Calculated properties

formula, space group, case, theory, remark, energy of substitution [eV]
LaPtAs, P6_3/mmc, "P-for-As substitution (P_As), 1/12 substitution", r2SCAN+SOC, doubtful: it includes the strain energy of another functional's geometry, -0.24
Ca2Al3Si4, P2_1, "La-for-Ca substitution (La_Ca) (site 1 of 2), 1/8 substitution", SevenNet-l3i5 (machine-learned potential), -, -0.76
Cd2Hg4Se3Te3, Cm, "Li substituting for Hg (next to 2 Se and 2 Te), 1 in 12", r2SCAN+SOC, doubtful: it includes the strain energy of another functional's geometry, -1.16
Pd6Al5, C2/m, "Cd-for-Pd substitution (Cd_Pd) (13-fold site), 1/18 substitution", PET-OMat-S (machine-learned potential), doubtful: a label or description may not fit the structure that was computed, 1.03
NiWO4, P2/c, "Ga substituting for W, 1 in 4", SOGGA, not the ground state; doubtful: it includes the strain energy of another functional's geometry, 3.87
AgCuZnGeTe4, I-4, "Cd-for-Zn substitution (Cd_Zn), 1/5 substitution", r²SCAN, -, -0.07
CuAlSTe, I2_12_12_1, "As-for-S substitution (As_S), 1/8 substitution", r²SCAN, -, 1.73
Rh3Pd, P4/mmm, "Ir-for-Rh substitution (Ir_Rh) (next to 12 Rh), 1/24 substitution", GGA-PBEsol, -, -0.18